Computed values

Within HSE06 hybrid DFT, double perovskite Cs$_{2}$LiLuCl$_{6}$ is found to have a calculated E$_{g}$ of 6.72 eV.